Calculations on the NH3-facilitated reaction of water with Si(SiH3)2F-SiH3 (a silicon cluster model) that breaks the Si–Si bond in aqueous solution (3 extra explicit H2O, [etchant] = 1 M, associative pathway) with PBE0-D3(BJ)/SMD//B3LYP-D4 (remark: this method missed its lab check; the change with temperature is unreliable) yield a log10 of the Eyring rate per bond in s⁻¹ (80 °C, 1 mol/L of etchant) of 4.1.
With r2SCAN+rVV10 on rescaled r2SCAN geometries, we obtain for N trapped at a vacancy of Co in CoSi (P213) (N next to 3 Si and 1 Co) (remark: not checked against measurements) a binding energy of interstitial N to the vacancy (positive if they attract, without zero-point energy) of 0.79 eV and a binding energy of interstitial N to the vacancy (positive if they attract, with zero-point energy from r2SCAN) of 0.81 eV.
With LAK on r2SCAN geometries, we obtain for a Ga atom (bonded to 5 O; 3.06 Å from the defect) at interstitial H (charge -1; as H on metal; nearest metals Ga at 1.6 Å, Zn at 1.8 Å, Ga at 3.1 Å, In at 3.2 Å and Ga at 3.3 Å) in amorphous 1:3:2 indium-gallium-zinc oxide (remark: such values missed their lab check; a learned potential made the glass; usually not the lowest form at this charge) a quadrupole coupling C_Q of ⁷¹Ga of -30.1 MHz.
With r2SCAN+rVV10, we obtain for vacancy-compensated Tb-doped Pca2₁ HfO2, Tb on 6.25% of cation sites and vacancies on 1.56% of O sites (relaxed lattice parameters and positions (zero stress), one Hf30Tb2O63 SQS, no configurational averaging) a density of 10.339 g/cm³ and an effective polar phonon frequency of 303 cm-1.
With rev-vdW-DF2, we obtain for Ru5 cluster adsorbed on the clean (001) surface of monoclinic WO3 (most stable configuration found, no reaction with the surface) (remark: the same calculation in r2SCAN+rVV10 missed its lab check) a binding energy per atom against isolated adatoms (positive if bound) of 1.41 eV, an energy to detach one atom as an isolated adatom of 1.90 eV, an energy per atom relative to the bulk metal of 2.15 eV, a binding energy per atom against free atoms (positive if bound) of 5.01 eV and an energy to split into adsorbed clusters of 3 and 2 atoms of 3.28 eV.
With LAK on r2SCAN geometries, we obtain for an O atom (of a hydroxyl; neighbours Zn at 1.89 Å (which has 4 O), Zn at 1.94 Å (4 O), Zn at 2.05 Å (4 O); H at 1.060 Å; 1.06 Å from the defect) at interstitial H (charge +1; as a hydroxyl; nearest metals Zn at 2.4 Å, Zn at 2.4 Å, Zn at 2.5 Å, Zn at 2.6 Å and In at 2.6 Å) in amorphous In-Zn-O with In:Zn = 1:2 (remark: such values missed their lab check; a learned potential made the glass) a quadrupole coupling C_Q of ¹⁷O of -2.73 MHz and a field-gradient asymmetry η of 0.20.
With DD-PBE0 on HSE06 geometries, we obtain for Si-site Mn in disilicon dinitride oxide (#36) (charge +1, spin 1, about C1 symmetry, nucleus: N with 1 Mn at 1.76 Å and 2 Si at 1.76 Å, 1.76 Å from the atom with the most spin, the higher in isotropic coupling's size of 2 such) an isotropic ¹⁴N hyperfine coupling a of -4.81 MHz, an axial ¹⁴N hyperfine coupling b (A∥ = a + 2b) of -2.32 MHz and a net spin on the atom (in its Voronoi cell) of -0.015 electrons.
With ωB97M-V/SMD//B3LYP-D4, we obtain for the aqueous cleavage of the Si-C bond of SiF3-CH2Si(OH)3 (a cluster model of SiC or SiCO) by HF (3 further explicit waters, etchant at 1 mol/L, associative path) (remark: this method missed its lab check) a Gibbs energy barrier at 25 °C (largest rise from the reactants or any minimum reached first) of 134.4 kJ/mol, a log10 of the Eyring rate per bond in s⁻¹ (25 °C, 1 mol/L of etchant) of -10.8 and a log10 of the second-order Eyring rate constant per bond in L mol⁻¹ s⁻¹ (25 °C, dilute limit) of -10.8.
Calculations on Mo migration by the vacancy mechanism in Ni2Al3 (P-3m1) (on Al's site, paired with a vacancy of Al) with optB86b-vdW on r2SCAN geometries (remark: not checked against measurements; a lower resting form in this method isn't counted; activation energies built on it missed their lab check) yield a migration barrier (within the (001) plane) of 0.89 eV, a upper bound on the migration barrier (in all three dimensions) of 1.17 eV and a top of the highest hop in which the guest moves (above the lowest guest-vacancy pair) of 0.97 eV.
Calculations on Cd on Ti's site in tetragonal SrTiO3 (I4/mcm) (net spin 1 μB at charge -1 and 0 μB at charge -2) with HISS (remark: one charge is never the lowest (negative U); depends on the cell's size; may include a distortion of the host itself) yield a mass-weighted displacement ΔQ between the charge states (-1/-2) of 4.60 amu^½ Å and a largest displacement of an atom between the charge states (-1/-2) of 0.32 Å.
Calculations on the reaction OH* + EtOH → OEt* + H2O (surface group's replacement) on hydroxylated anatase TiO2(001), with 4.7 terminal OH per nm² (1.28 nm² cell) with r2SCAN+rVV10 yield a zero-point correction to the activation barrier (from the adsorbed state) of -0.10 eV, a zero-point correction to the transition-state energy (relative to the separated reactants) of -0.03 eV, a zero-point correction to the adsorption energy before reaction of 0.07 eV and a zero-point correction to the reaction energy (from the separated reactants to the separated products) of -0.04 eV.
Calculations on an ordered monolayer of the alkene C13H27N (Ge-H* + R-CH=CH2 → Ge-CH2CH2R*, R = 11-aminoundecyl) on (2×1)-reconstructed Ge(100) surface with each dimer atom capped by a single H (3.13 × 10¹⁴ molecules/cm², 1 per cell) with rev-vdW-DF2 yield a number of gauche bonds in the tails of 0 per cell, a mean number of bonds to the surface of 1 per molecule and a bond length from the molecule's C to the surface's Ge of 2.00 Å.
With HSE06 on r2SCAN geometries, we obtain for a Zn atom (bonded to 5 O; 2.80 Å from the defect) at an O vacancy holding two H (charge +2; as one H on metal and a hydroxyl; the missing O was bonded to 2 In and 2 Zn; nearest metals In at 1.9 Å, Zn at 2.1 Å, Zn at 2.2 Å, Ga at 3.1 Å and In at 3.2 Å) in amorphous In-Ga-Zn oxide (In:Ga:Zn = 1:1:4) (remark: such values missed their lab check; a learned potential made the glass) a quadrupole coupling C_Q of ⁶⁷Zn of -32.4 MHz.
With PBEsol ΔSCF on HSE06 geometries, we obtain for an O atom (bonded to 3 Hf at 2.04 to 2.10 Å; 2.5 Å from the defect's centre; 3.3 Å into the amorphous HfO2 from the SiO2/HfO2 interface nearest the channel's upper face) at an O vacancy (charge 0; 1.1 Å into the amorphous HfO2 from the SiO2/HfO2 interface nearest the channel's upper face) in a stack of (001) silicon with HfO2 over an interlayer of SiO2 (remark: atoms' shifts narrowly missed their lab check; one small model of the interface; without the defect, a final state kept from drawing electrons into an empty level; a final state kept from drawing electrons into an empty level) a core-level O 1s binding-energy shift (relative to the same atom without the defect) of 0.05 eV, an initial-state part of the O 1s shift (relative to the same atom without the defect) of 0.16 eV and a final-state (screening) part of the O 1s shift (relative to the same atom without the defect) of -0.11 eV.
Calculations on a free-standing (0001) nanofilm (thickness 0.66 nm) of tantalum disilicide (#180) (3-layer slab) with PBEsol + non-self-consistent spin-orbit coupling on rescaled r2SCAN geometries yield a density of states at the Fermi level of 0.960 states/(eV atom).
With HSE06 on r2SCAN geometries, we obtain for an O atom (bonded to 1 In, 1 Ga and 1 Zn; 3.69 Å from the defect) at an O vacancy holding two H (charge 0; as two H on metals; the missing O was bonded to 1 In, 1 Ga and 1 Zn; nearest metals Ga at 1.8 Å, Zn at 1.9 Å, In at 2.2 Å, Ga at 3.2 Å and Ga at 3.5 Å) in amorphous In-Ga-Zn oxide (In:Ga:Zn = 3:2:1) (remark: such values missed their lab check; a learned potential made the glass) a quadrupole coupling C_Q of ¹⁷O of 5.08 MHz.
With RPBE on r2SCAN+rVV10 geometries, we obtain for a short-circuited TiN(111)/Hf0.5Zr0.5O2(001)/TiN(111) capacitor with a polar Pca2_1 film and Ti-terminated electrodes (8 cation planes thick, ordered alloy, rock-salt TiN strained to fit the film, abrupt single-domain model, polarization counted from cubic fluorite, with Hf in place of all the outermost cations at its top interface, polarized away from the top interface) (remark: not checked against measurements; the film became distorted at an interface) an out-of-plane electric field in the film (negative if it opposes the polarization) of -2.3 MV/cm.
With TASK on r2SCAN+rVV10 geometries, we obtain for Re-doped 2H-MoTe2 (P63/mmc) with 2% of Mo sites substituted (2.6×10²⁰ cm⁻³) (bulk layered host, neutral dopants in periodic supercell geometry, lattice held at undoped r2SCAN+rVV10 values, site sym. mm2, w/o SOC) (remark: not checked against measurements; another form is close in energy, and other methods may prefer it; one dopant per cell can't show mixed charge states) a number of free carriers per dopant in the host's bands of 0.00.
With r2SCAN+rVV10, we obtain for the reaction Ga-O + H2O → Ga-OH + H-O of one molecule with one Ga-O bond in non-crystalline InGaZnO4 (bond with min. ETS among those tested) (remark: barely checked against measurements; a learned potential made the glass; probably about 0.2 eV too low, to judge by coupled cluster on molecules; the search is unsure in glasses with a metal; the molecule may have easier ways to react; a higher saddle may lie on the way; includes the molecule's move from another atom, where it may react more easily) an activation barrier (from the molecule's lowest state beside the bond) of 0.87 eV.
With DFT-r2SCAN, we obtain for a Zn atom (bonded to 5 O; 2.46 Å from the defect) at interstitial H (charge -1; as a hydroxyl; nearest metals Zn at 2.3 Å, Zn at 2.4 Å, Zn at 2.5 Å, Zn at 2.5 Å and Zn at 2.5 Å) in amorphous In-Zn-O with In:Zn = 1:3 (remark: not checked against measurements; a learned potential made the glass; it may ionize in a larger cell; metals trap two of the electrons, and in HSE06 such forms are almost never as stable as charge +1; without the cell's charged background, about 0.2 eV higher per unit of positive charge; with the core hole its sign may differ) an initial-state Zn 1s binding-energy shift (relative to its element's mean in the defect-free film) of -0.03 eV and an initial-state Zn 1s binding-energy shift (relative to the same atom without the defect) of 0.11 eV.
Calculations on Zn-site Ag complexed with Li in an interstitial position in zincite (zinc oxide) (charge +1, spin 1/2, about Cs symmetry, nucleus: Ag with 4 O at 2.03 to 2.38 Å and 1 Li at 2.60 Å, part of the defect and with the most spin) with DFT-HSE06 (remark: transition-metal guests' couplings missed their lab check; the orbital term is left out, and may be large) yield an isotropic ¹⁰⁷Ag hyperfine coupling a of -65.3 MHz and an axial ¹⁰⁷Ag hyperfine coupling b (A∥ = a + 2b) of -28.3 MHz.
With DD-PBE0 on HSE06 geometries, we obtain for Ga on Ge's site in rutile GeO2 (P42/mnm) (charge 0, spin 1/2, about Cs symmetry, nucleus: Ge with 6 O at 1.83 to 2.00 Å, 2.0 Å from the atom with the most spin) (remark: the isotropic part lacks core polarization) an isotropic ⁷³Ge hyperfine coupling a of 5.82 MHz and an axial ⁷³Ge hyperfine coupling b (A∥ = a + 2b) of 0.18 MHz.
Calculations on the cleavage of the Hf–O bond by H3PO4 in water for the Hf(OH)3-OHf(OH)3 cluster model of HfO2 (no further explicit waters, etchant at 1 mol/L, a path on which the metal first binds the new group) with ωB97M-V/SMD//B3LYP-D4 (remark: this method missed its lab check; the change with temperature is unreliable; the metal has fewer neighbors than in many solids, so may react far more easily than its film; the metal may hold too few waters; ωB97M-V's barriers on metals are below measured ones; forms with a further bridge, which can be much lower, were left out) yield a Gibbs energy barrier at 80 °C (largest rise from the reactants or any minimum reached first, even off the path) of 65.6 kJ/mol, a log10 of the Eyring rate per bond in s⁻¹ (80 °C, 1 mol/L of etchant) of 3.2, a Gibbs energy barrier at 160 °C (largest rise from the reactants or any minimum reached first, even off the path) of 67.1 kJ/mol and a log10 of the Eyring rate per bond in s⁻¹ (160 °C, 1 mol/L of etchant) of 4.9.
With r2SCAN+rVV10, we obtain for an N atom (in C6H18N3Sn; bonded to 2 C and Sn, and to Si of the surface; N-C 1.49 Å, N-Sn 2.30 Å, N-surface Si 1.89 Å) of reacted Sn(NMe2)4 (split into C6H18N3Sn (on Ni and Si) and C2H6N (on Si)) on clean NiSi(010) surface (indexed in Pnma with b as the shortest axis) (adsorbate coverage of 0.44 per nm²) (remark: the thin slab distorts; the surface is metastable, as it has a lower form; other products may be lower) a height above the adsorbate-free surface's top heavy atom of 1.9 Å.
Calculations on an O atom (bonded to 2 Ga and 1 Zn; 2.93 Å from the defect) at an O vacancy holding two H (charge +2; as one H on metal and a hydroxyl; the missing O was bonded to 2 Ga and 1 Zn; nearest metals Ga at 1.9 Å, Ga at 1.9 Å, Ga at 3.5 Å, Zn at 3.8 Å and Ga at 3.8 Å) in amorphous Ga-Zn oxide (Ga:Zn = 1:1) with LAK on r2SCAN geometries (remark: such values missed their lab check; a learned potential made the glass; includes a lasting rearrangement of the glass) yield a quadrupole coupling C_Q of ¹⁷O of 5.28 MHz.
With DFT-r2SCAN, we obtain for Cd-site Ag complexed with H in an interstitial position in zinc-blende cadmium telluride (#216) (charge 0, atom: Ag with 1 H at 2.06 Å and 3 Te at 2.72 Å, part of the defect) a Bader charge of Ag (ground state) of 0.13 e.
Calculations on In at the Σ11 (113)[1-10] symmetric tilt grain boundary in bcc Mo (most stable site, one solute atom per 0.99 nm²) with DFT-r2SCAN yield a shortest In-Mo distance from the solute of 2.82 Å, a Bader charge of the In solute of 0.13 e and a Voronoi volume of the In solute of 20.7 Å³.
With DFT-HSE06, we obtain for near-interface Ga vacancy in a pseudomorphic Al0.5Ga0.5N/GaN(0001) heterostructure (6.0 Å into the Al0.5Ga0.5N from interface 2, the N face, (000-1), of GaN against Al0.5Ga0.5N, at a site bonded to 4 N, Fermi level at the VBM of GaN, against α-Ga) (remark: one site in one model; the defect moves or rebonds away from this site; not converged with the cell's size; a hybrid's energy for a metal is a doubtful reference; not checked against measurements) a formation energy (charge +4) of 6.52 eV.
With HISS, we obtain for an O vacancy near the interface of Al2O3 on Ga-terminated GaAs(001) (4.7 Å into the amorphous Al2O3 from interface 2, the lower cation-terminated (001) face of GaAs against Al2O3, at a site bonded to 4 Al) (remark: one site in one model; shallow levels aren't counted; includes a wider rearrangement of the stack; a lower structure may be missing) a stable charge with the Fermi level at the VBM of GaAs of 2 e and a stable charge with the Fermi level at the CBM of GaAs of 0.00 e.
Calculations on Pt in an interstitial position in cuprite (cuprous oxide) with DFT-HSE06 (remark: the guest may have taken a host atom's site; this charge state isn't settled) yield a distance from the Pt atom to its nearest neighbour, O (charge +1) of 2.01 Å.
Calculations on the reaction O-H* + O-SiH(NMe2)2* → (O)2SiH(NMe2)* + HNMe2 (later ligand exchange; following O-H* + SiH(NMe2)3 → O-SiH(NMe2)2* + HNMe2; the grafted Si is bonded to one O of the surface) on hydroxylated monoclinic HfO2(001), with 7.6 bridging OH per nm² (1.06 nm² cell) with r2SCAN+rVV10 (remark: this method missed its lab check on barriers; a higher saddle may lie on the way; a lower path may exist; the path ends above the lowest product, and the step's own rise may be far lower) yield an overall barrier (largest rise from any state to a later one, desorption included) of 1.04 eV.
Calculations on polar orthorhombic (Pca21) ZrO2 with Ce on 12.5% of the cation sites ((111) film at +2% biaxial strain, one quasi-random Zr28Ce4O64 cell, uniform polarization reversal through the tetragonal structure) with DFT-r2SCAN (remark: the same calculation in r2SCAN+rVV10 missed its lab check; probably an upper bound; real films switch at far lower fields) yield an intrinsic coercive field from the path's steepest slope (forward) of 4.6 MV/cm and an intrinsic coercive field from the path's steepest slope (backward) of 4.3 MV/cm.